Computed values

1. gaseous OsO2: PBE0-D3(BJ) Os-O internuclear separation (center-ligand) 1.676 angstrom, intrinsic atomic orbital (IAO) charge of the central Os atom 1.17 e, Q_Bader of the central Os 1.52 e